First-principles data

An In atom (bonded to 7 O; to 6 O without the defect; 2.57 Å from the defect) at interstitial H (charge -1; as a hydroxyl; nearest metals In at 2.6 Å, Zn at 2.6 Å, Ga at 2.7 Å, In at 2.7 Å and In at 2.7 Å) in InGaZnO4 with an amorphous structure was studied in LAK on r²SCAN geometries (remark: such values missed their lab check, which had only other elements; a learned potential made the glass; metals trap two of the electrons, and in HSE06 such forms are almost never as stable as charge +1), where its quadrupole coupling C_Q of ¹¹⁵In equals -286 MHz. Within r²SCAN+rVV10, an unsupported (010) nanosheet comprising 6 cationic layers of m-HfO2 (P21/c) (double-sided H2O adsorption, 3 per side per 26 Å² cell) (remark: not checked against measurements) is found to have a mean cation Bader charge in cation layer 1 (counted from the surface, mean of both faces) of 2.67 e, a mean cation Bader charge in cation layer 2 (counted from the surface, mean of both faces) of 2.65 e and a mean cation Bader charge in cation layer 3 (counted from the surface, mean of both faces) of 2.65 e. Al5Mo (R-3c) ((0001) top surface, current along [11-20], single crystal with fully diffuse surfaces) was studied in r²SCAN + a Boltzmann size-effect model (remark: not checked against measurements; its bulk resistivity comes from a calculation that missed its lab check), where its square-wire resistivity at 295 K (5 nm wide) equals 69.3 μΩ cm, its square-wire resistivity at 295 K (10 nm wide) equals 44.8 μΩ cm and its square-wire resistivity at 295 K (20 nm wide) equals 32.3 μΩ cm. polar orthorhombic (Pca21) ZrO2 with Gd on 6.25% of the cation sites and compensating vacancies on 1.56% of the O sites ((111) film at 0% biaxial strain, one quasi-random Zr30Gd2O63 cell, uniform polarization reversal with the polar and spacer layers swapping roles) was studied in DFT-LDA (remark: the same calculation in r2SCAN+rVV10 missed its lab check; real films switch at far lower fields), where its intrinsic coercive field from the path's steepest slope (forward) equals 7.1 MV/cm and its intrinsic coercive field from the path's steepest slope (backward) equals 5.7 MV/cm. Within r²SCAN ΔSCF on r²SCAN+rVV10 geometries, a Mo atom (in Cl2MoO; bonded to O and 2 Cl, and to Si of the surface) of reacted MoOCl4 (split into Cl2MoO (on Si) and 2 × Cl (on Si)) on bare Si(100), with buckled dimers (p(2×2)) (coverage 0.85 per nm²) (remark: its lab check passed, but had no case like this; its calibration, in a metal, may not carry over; other products may be lower; less sure, as electrons probably drifted into a level that the hole pulls down; less sure for a transition metal in a compound) is found to have a core-level Mo 3d5/2 binding energy (from the vacuum level of the adsorbate-free surface, calibrated to one measured line) of 234.28 eV. one Au atom on free-standing monolayer h-BN with a single N vacancy was studied in HSE06+rVV10 on r²SCAN+rVV10 geometries (remark: the same calculation in r2SCAN+rVV10 missed its lab check), where its binding energy (at its deepest site, against the free atom, positive if bound) equals 3.36 eV, its energy relative to the free atom (at the transition state for passing through) equals 0.18 eV, its energy relative to an adatom on the pristine sheet (at its deepest site) equals -3.04 eV and its energy relative to an adatom on the pristine sheet (at the transition state for passing through) equals 0.51 eV. A B atom (bonded to 3 Br, and to O of the surface) of intact adsorbed BBr3 on silanol-terminated SiO2 (α-cristobalite, (101) face) with 4.9 single ≡Si–OH sites per nm² (0.61 nm⁻² coverage) was studied in HSE06 ΔSCF on r²SCAN+rVV10 geometries (remark: not checked against measurements), where its core-level B 1s binding-energy shift (relative to B bonded to 3 Br in gaseous BBr3) equals -0.91 eV. Within binary-encounter-Bethe (BEB) theory on Hartree-Fock orbitals with an ωB97M-V threshold, gaseous SeMe(NHMe) (name: methyl(methylamido)selenium) (remark: not checked against measurements) is found to have a total electron-impact ionization cross section at 70 eV of 12.3 Å², a total electron-impact ionization cross section at 100 eV of 11.8 Å², a total electron-impact ionization cross section at 200 eV of 9.12 Å², a total electron-impact ionization cross section at 500 eV of 5.26 Å² and a total electron-impact ionization cross section at 1000 eV of 3.16 Å². Sb-doped, O-deficient tetragonal HfO2 (P42/nmc) with Sb on 18.8% of cation sites and compensating vacancies on 4.69% of O sites (0 GPa, Hf26Sb6O61 quasirandom supercell, single configuration) was studied in r²SCAN+rVV10 (remark: not checked against measurements; the tetragonal cell is distorted, and is tetragonal only on average), where its mean optical permittivity equals 4.99. Within RPBE//rev-vdW-DF2, MoN(CO)(ads) → Mo(CO)(ads) + N(ads) on the Mo(110) surface (remark: this method puts whole depositions too far uphill) is found to have a reaction energy (each species adsorbed separately) of 0.48 eV. Within DFT (PBEsol), the exchange of a host Ti atom with a neighboring Ti vacancy in Al2Ti (Cmmm) (jump distance 3.78 Å, fractional displacement (0, -0.31, 0), cell with a < b) (remark: not checked against measurements; may depend on the cell's size; another atom leaves its site on the way) is found to have an energy barrier of 6.38 eV. An O atom (of a hydroxyl; neighbours Ga at 1.89 Å (which has 4 O), Zn at 2.00 Å (4 O); H at 0.969 Å; 0.97 Å from the defect) at interstitial H (charge +1; as a hydroxyl; nearest metals Ga at 2.4 Å, Zn at 2.4 Å, Ga at 2.6 Å, In at 2.9 Å and Ga at 3.1 Å) in amorphous indium gallium zinc oxide with an atomic ratio of In:Ga:Zn = 1:3:6 (broadened by 1 eV, energy scale aligned to the experimental peak of ZnO) was studied in r²SCAN with half a core hole (remark: such values missed their lab check; a learned potential made the glass), where its onset of the O K-edge absorption (where the cross-section reaches 0.25 Mb) equals 534.30 eV, its centroid of the O K-edge absorption (over 528 to 548 eV) equals 540.27 eV, its peak energy of the O K-edge absorption (1st of 2 peaks) equals 537.7 eV and its peak energy of the O K-edge absorption (2nd of 2 peaks) equals 539.7 eV. A Cl atom (bonded to Si, and to Ti of the surface; one of 2 alike) of intact adsorbed SiCl4 on bare (001) surface of C54-TiSi2 (0.64 nm⁻² coverage) was studied in r²SCAN ΔSCF on r²SCAN+rVV10 geometries (remark: its lab check passed, but had no case like this; the thin slab distorts; the surface is metastable, as it has a lower form; at best metastable, as a reacted form is lower), where its core-level Cl 2p3/2 binding energy (from the Fermi level, calibrated to one measured line) equals 201.09 eV. Within harmonic transition-state theory on r²SCAN+rVV10//rev-vdW-DF2, the AlH(CH3)2Br + TiBr3 → Al(CH3)2Br + TiHBr3 reaction with all species adsorbed on Al-terminated Al3Ti(110) (remark: the same calculation in rev-vdW-DF2 missed its lab check on barriers; may include the slab's own magnetism; the program warned about an electronic state; the path may rise further; only an estimate, as no saddle converged; further bonds break past the saddle) is found to have a log10 of the forward rate constant in s⁻¹ (200 °C, per site at unit coverages) of 5.5, a log10 of the forward rate constant in s⁻¹ (300 °C, per site at unit coverages) of 6.8 and a log10 of the forward rate constant in s⁻¹ (400 °C, per site at unit coverages) of 7.7. A niobium substitutional in C (Fd-3m) (defect charge +1, Nb in a relaxed off-site position, scattering by free carriers excluded) was studied in r²SCAN + T-matrix and Boltzmann transport (remark: this method missed its lab check on dopants that give free carriers), where its threshold defect concentration (lowering the lattice thermal conductivity at 300 K by 10%) equals 9.4e+17 cm⁻³ and its threshold defect concentration (lowering the lattice thermal conductivity at 300 K by 50%) equals 1.4e+19 cm⁻³. The reaction HCl(g) → HCl(surface, split or whole) on β-Si3N4(0001) with 6.0 NH2 and 6.0 NH per nm², after adsorbing 4.0 HCl per nm² (1.50 nm² cell) was studied in RPBE//r²SCAN+rVV10 (remark: not checked against measurements), where its mean reaction energy (from zero up to this coverage) equals -0.60 eV and its mean reaction energy (from 2.7 per nm² up to this coverage) equals -0.24 eV. Within transition-state theory on r²SCAN+rVV10, the reaction Hf(NEtMe)4 → C12H31HfN4* + H* (by C-H scission; Hf(NEtMe)4 = tetrakis(ethylmethylamido)hafnium) at a full inhibitor layer of butylphosphonic acid (bound by BuPO3H2 → PC4H10O3* + ½ H2; 5.4 per nm²) on bare Cu(111) (1.48 nm² cell, gas at 10 Pa) (remark: not checked against measurements; a surface atom is drawn up, over an unknown barrier; from a constrained structure, not a true saddle; the final products' energy is unknown; with estimated vibrations) is found to have a log10 of the net rate per site in s⁻¹, ignoring competing reactions (150 °C) of -46.0, a log10 of the net rate per site in s⁻¹, ignoring competing reactions (250 °C) of -38.1 and a log10 of the net rate per site in s⁻¹, ignoring competing reactions (350 °C) of -32.6. Within RPBE//rev-vdW-DF2, the surface reaction RuOF_ads → RuF_ads + O_ads on Ru(0001) with 5.9 × 10¹⁴ cm⁻² of preadsorbed N (simulation cell of 1.02 nm² in the surface plane) (remark: this method puts whole depositions too far uphill) is found to have a reaction energy (each species adsorbed separately) of -0.40 eV. Within PBEsol ΔSCF on r²SCAN+rVV10 geometries, an N atom (in C6H18HfN3; bonded to 2 C and Hf; one of 3 alike) of the adsorbed product of the step N-H* + Hf(NMe2)4 → N-Hf(NMe2)3* + HNMe2 on AlN(10-10) with one NH2 on each surface Al atom and one H on each surface N atom (1.08 nm⁻² coverage) (remark: not checked against measurements; the product may have lower forms) is found to have a core-level N 1s binding-energy shift (relative to N bonded to 2 C and Hf in gaseous Hf(NMe2)4) of -1.62 eV. Within DFT (PBEsol), wurtzite Al0.83Sc0.17N alloyed with La at 16.7% of the cation sites (0 GPa, one Al32Sc8La8N48 quasirandom supercell, spatially uniform +P to −P switching through P6_3/mmc) (remark: the same calculation in r2SCAN+rVV10 missed its lab check; real films switch at far lower fields) is found to have an intrinsic coercive field from the path's steepest slope (forward) of 19.2 MV/cm and an intrinsic coercive field from the path's steepest slope (backward) of 28.3 MV/cm. Within DFT-LDA, polar orthorhombic (Pca21) Hf0.5Zr0.5O2 with Y on 6.25% of the cation sites and compensating vacancies on 1.56% of the O sites ((111) film, equibiaxial strain -2%, one SQS realization, cell contents Hf15Zr15Y2O63) (remark: not checked against measurements) is found to have a lattice constant a of 5.156 Å, a lattice constant b of 4.981 Å and a lattice constant c of 5.023 Å. The reaction OH(surface) + HCl(g) → Cl(surface) + H2O(g) on hydroxylated anatase TiO2(001), with 4.7 terminal OH per nm², after replacing 4.7 OH per nm² by Cl (lateral cell area of 1.28 nm²) was studied in rev-vdW-DF2//r²SCAN+rVV10 (remark: not checked against measurements), where its mean reaction energy (from zero up to this coverage) equals 0.02 eV and its mean reaction energy (from 3.1 per nm² up to this coverage) equals 0.12 eV. Within CCSD(T)//ωB97X-D3(BJ), the gas-phase ion-pair formation e⁻ + Rh(chd) → Rh⁻ + chd⁺ + e⁻ (chd: 1,3-cyclohexadiene) (remark: not checked against measurements; some of this molecule's thresholds have a large triples correction; an atom's spin-orbit lowering may be too small) is found to have a thermochemical threshold energy at 0 K of 9.22 eV. gaseous W(C6H6)(CO)2 (name: (benzene)dicarbonyltungsten) was studied in binary-encounter-Bethe (BEB) theory on Hartree-Fock orbitals with an ωB97M-V threshold (remark: not checked against measurements; Hartree-Fock's electronic state may differ from DFT's), where its peak total electron-impact ionization cross section equals 24.5 Å² and its electron energy at the peak of the ionization cross section equals 74 eV.